Simulation summary

Calculations on molybdenum diarsenide [C2/m] with DFT (r2SCAN) yield an average interband ε₂ between 800 and 2500 nm of 20.
With r2SCAN+U+rVV10, we obtain for Cs2InVI6 [C2/m] an electron band mass of 3.10 mₑ.
Calculations on Yb3Rh4Ge13 [Pm-3n] with DFT (r2SCAN) yield a n(Ge 4s) per atom summed over filled states of 1.4, an occupied Ge 4s band centre relative to E_F of -8.46 eV, a n(Ge 4p) per atom summed over filled states of 2.5 and an occupied Ge 4p band centre relative to E_F of -3.46 eV.
Calculations on TlYbInTe3 [Cmcm] with r2SCAN+rVV10 yield a volume per atom of 33.4 Å³ per atom.
With DFT (r2SCAN), we obtain for Ba2ScInO6 [Fm-3m] an average QTAIM charge of Ba of 1.60 e, an average QTAIM charge of Sc of 2.07 e, an average QTAIM charge of In of 1.97 e and an average QTAIM charge of O of -1.20 e.
Calculations on ScHf2 [C2/c] with DFT (r2SCAN) yield an average Bader volume per Sc atom of 13.3 Å^3 and an average Bader volume per Hf atom of 27.6 Å^3.
Calculations on KCuF6 [R-3m] with r2SCAN + spin-orbit coupling yield a spin splitting ΔE_VB of 0.00 meV, a linear spin-splitting coefficient for holes of 0.00 eV Å, a CB spin splitting of 0.00 meV and a conduction-band spin-splitting coefficient α of 0.00 eV Å.
With DFT (r2SCAN), we obtain for Pd12Cu6Ge [R-3] a Cu-site V_zz of -0.67 ×10²¹ V/m², an EFG asymmetry parameter η at the Cu site of 0.88, a magnitude of e²qQ/h at the Cu site of 3.56 MHz, a Cu NQR frequency ν_NQR (highest line) of 2.00 MHz, a Ge-site V_zz of 0.85 ×10²¹ V/m² and an EFG asymmetry parameter η at the Ge site of 0.00.
With DFT (r2SCAN), we obtain for strontium thiocyanate [C2/c] a n(C 2p) per atom summed over filled states of 2.1, an occupied C 2p band center relative to the valence band maximum of -4.02 eV, a n(N 2p) per atom summed over filled states of 3.8, an occupied N 2p band center relative to the valence band maximum of -3.35 eV, a n(S 3p) per atom summed over filled states of 4.4 and an occupied S 3p band center relative to the valence band maximum of -1.98 eV.
With r2SCAN+U+rVV10, we obtain for K6Fe3Br14 [P1] a hole effective density of states (Nv) at 300 K of 4e+20 cm^-3, a valence-band separation E_v1 − E_v2 within the VBM spin channel of 0.84 eV and an E_VBM − E_VBM(opposite spin) of 0.77 eV.
With DFT (r2SCAN), we obtain for Ni3Pt3Ga2 [Pmmm] a Drude plasma frequency of 3.81 eV, an rms electron group velocity at E_F of 4.06 ×10⁵ m/s, a product of electrical resistivity ρ and carrier mean free path λ of 14.9 ×10⁻¹⁶ Ω m², a minimum plasma frequency of 3.61 eV, a maximum Drude plasma frequency of 4.08 eV and a ρλ along the most favorable axis of 13.9 ×10⁻¹⁶ Ω m².
Calculations on ZrTaCu2Ge4 [P4mm] with DFT (r2SCAN) yield an interband ε_2 at 0.5 eV of 19, an interband ε_2 at 0.75 eV of 26, an interband ε_2 at 1 eV of 32, an interband ε_2 at 1.25 eV of 36, an interband ε_2 at 1.5 eV of 36 and an interband ε_2 at 2 eV of 28.